At the r2SCAN with HSE06 band edges level, Si on Ga's site in MgScGaO4 (Imma) (in the growth that favours it most) shows a formation energy for EF in the middle of the band gap of -0.21 eV. According to r²SCAN, the (101) Al2 Fe1 Ni1 Rh4 surface (P4/mmm) (terminated by half a layer of FeNi, with 2 Rh beneath) has a local magnetic moment of the topmost Ni atoms of 1.08 μB, a local magnetic moment of the topmost Fe atoms of 3.39 μB and a local magnetic moment of the topmost Rh atoms of 0.49 μB. According to r2SCAN+rVV10 with HSE06 band edges, an Al dopant on a B site (Al_{B}) in h-boron nitride (remark: further charges may be stable) has a N_unpaired (q = +1) of 1, a N_unpaired (q = 0) of 0.00 and a N_unpaired (q = -2) of 0.00. According to r²SCAN, the (010) cadmium germanium nitride surface (Pna2_1) (N-terminated, with CdGe beneath) has an outward displacement of the outermost N atoms relative to the slab centre of 0.05 Å. According to r2SCAN+rVV10, the (061) CdC10N2H8I2 surface (Cmmm) (terminated by 2 H (out of CdC2N2H4), with 2 H, half a layer of C8I2, CdC2N2H2 (out of CdC2N2H4) and 2 H beneath, from the bulk band edges) has an electron affinity of 3.46 eV. At the HSE06 level, a vacancy of O next to interstitial H in ZrSiO4 (I41/amd) shows a metastable (3+/2+) CTL above the VBM of 4.04 eV, a metastable (3+/2+) CTL below the CBM of 2.41 eV, a metastable (0/-) CTL above the VBM of 5.33 eV and a metastable (0/-) CTL below the CBM of 1.12 eV. At the r²SCAN level, the (100) Dy1 Pt1 Sb1 surface (F-43m) (terminated by half a layer of Pt, with DySb beneath, from the bulk band edges) (remark: 4f levels left out) shows a valence band maximum below the vacuum level of 3.94 eV. According to r2SCAN+rVV10 with HSE06 band edges, the Se self-interstitial (Se_{i}) in Se6 Sn2 Te1 (C2/m) (remark: further charges may be stable) has a (2+/0) CTL above the VBM of 0.29 eV and a (2+/0) CTL below the CBM of 0.30 eV. At the r2SCAN+rVV10 level, the (10-2) C9H4FeN2O4 surface (P2_1/c) (OH-terminated, with H beneath, from the bulk band edges) shows a valence band maximum below the vacuum level of 4.01 eV. According to r²SCAN, the (010) Ba2 Fe1 N2 Ni2 surface (Cmce) (Ba-terminated, with NiN beneath) has a workfunction of 1.55 eV. According to HSE06, the (10-11) lithium nitrate surface (R-3c) (terminated by half a layer of LiO2, with NO beneath, from the bulk band edges) has an electron affinity of 3.58 eV. According to r2SCAN+rVV10, a neutral Zn vacancy defect (Vac_{Zn}) in ordered ZnTe0.5Se0.5 (I-42d) (μ_Zn at the Zn-rich limit) has an energy of formation of 2.92 eV. At the r²SCAN level, the (110) Mg1 Sc2 Si2 surface (P4/mbm) (terminated by half a layer of Mg, with Sc beneath) shows an outward displacement of the outermost Mg atoms relative to the slab centre of 0.00 Å. According to r²SCAN, the (110) surface of Sr2Rh (Fm-3m) (ending in half a plane of Sr2Rh over Sr2Rh) has an isotropic part of the surface stress tensor (positive for tension) of 0.9 N/m. According to r²SCAN, a randomly mixed alloy of Ru0.133Al0.867As (F-43m) has a volume per atom of 22.6 Å³/atom. According to r2SCAN with HSE06 band edges, CaBi2O4 (C2/c) has a p-type pinning level above the valence band edge of 1.40 eV and an n-type Fermi-level limit below the conduction band edge of 0.51 eV. At the r²SCAN level, the (100) O11 Zr6 surface (Pmm2) (terminated by Zr2O4 (out of Zr3O6), with Zr3O5 beneath, from the bulk band edges) shows an electron affinity of 2.30 eV. According to r2SCAN+rVV10 with HSE06 band edges, a Sc dopant on a W site (Sc_{W}) in 2H-tungsten diselenide (remark: further charges may be stable) has a (0/-) CTL above the VBM of 0.43 eV, a (0/-) CTL below the CBM of 1.07 eV, a (-/2-) CTL above the VBM of 0.82 eV and a (-/2-) CTL below the CBM of 0.68 eV. At the r²SCAN level, the (101) ordered Ga0.5Al0.5P surface (I-42d) (terminated by half a layer of P, with Ga, P and Al beneath, from the bulk band edges) shows a valence band maximum below the vacuum level of 5.25 eV. According to r2SCAN+rVV10 with HSE06 band edges, a Li dopant on a Ca site (Li_{Ca}) in Ac1 Ag1 Ca1 Te3 (P2_1/m) (defect formation energy minimized over growth conditions) has a formation energy for EF in the middle of the band gap of 0.29 eV. At the r2SCAN+rVV10 level, the (001) Cs2 P3 surface (Fmmm) (terminated by half a layer of Cs, with P beneath) (remark: The ionisation energy lies outside the usual range, so it may be wrong) shows an outward displacement of the outermost Cs atoms relative to the slab centre of -0.30 Å. At the r2SCAN+rVV10 level, Ca1 F8 O2 V2 (C2/m) shows a calculated monolayer energy gap of 3.81 eV. According to r²SCAN, the (001) surface of wolframite-type ScTaO4 (P2/c) (ending in O over O and ScTa) has an outward displacement of the outermost O atoms relative to the slab centre of -0.12 Å. At the r2SCAN+rVV10 level, the (010) Bi3 In3 Sr2 surface (Pmmm) (Sr2Bi2-terminated, with In3Bi beneath) shows a workfunction of 3.17 eV. At the r2SCAN+rVV10 level, the (11-1) C2H4O6P2Sn2 surface (P2_1/c) (terminated by Sn (out of SnC), with O, O, half a layer of O, P, HO, Sn, H, H2PO2, C (out of SnC) and C beneath) shows an outward displacement of the outermost Sn atoms relative to the slab centre of -0.85 Å. At the r2SCAN on a learned potential's paths level, S diffusion via vacancies in La3 S4 Y1 (C2/m) (path: the easiest that leads in all three directions) shows an Em (3D) of 3.16 eV. At the r2SCAN+rVV10 level, C7H14ClN10NdO6 (P-1) (remark: 4f levels left out) shows a calculated monolayer energy gap of 4.35 eV and a calculated monolayer direct band gap of 4.36 eV. According to r²SCAN, the (110) Mg2 N2 Zn1 surface (I4/mmm) (Mg2 N2 Zn1-terminated, with Mg2 N2 Zn1 beneath) has an isotropic part of the surface stress tensor (positive for tension) of 2.6 N/m. According to r²SCAN, the (01-11) surface of Fe2Al (P-3m1) (ending in Fe over Al) has an isotropic part of the surface stress tensor (positive for tension) of 1.9 N/m. According to r²SCAN, the (110) La1 Pd3 S4 surface (Pm-3n) (terminated by half a layer of Pd, with LaS2 beneath) has a workfunction of 3.75 eV. According to r2SCAN with HSE06 band edges, Se on the S site (Se_{S}) in Ag3 Au1 S1 Se1 (I2_13) (defect formation energy minimized over growth conditions) has a defect formation energy of the 0 charge state for EF at the valence band edge of 0.01 eV. At the PBE0 level, the Mg–Ti complex (Mg_{Zr}–Ti_{Zr}) in monoclinic zirconia (P2_1/c) (remark: the host may rearrange around Mg_Zr–Ti_Zr(+1)) shows a (+/0) CTL above the VBM of 0.74 eV.